DFT results

At the ωB97X-D3(BJ) level, the gas-phase oxidative addition Mo(CH2CHCH2)Cp(CO) + HCl → MoH(CH2CHCH2)CpCl(CO) (remark: a species has a lower, rearranged form; the path may end in a higher isomer of the product) shows a net atomic charge of Mo in the product from Hirshfeld population analysis of 0.41 e.

According to ωB97X-V, the gas-phase reaction MoO2(acac)2 + C6H5OH → MoO(OC6H5)(acac)2(OH) (second reactant: a molecular model of a phenolic hydroxyl; surface modeled: an oxidised carbon mask, or a resist; acac: acetylacetonate) has a net atomic charge of Mo in the product from Hirshfeld population analysis of 1.00 e.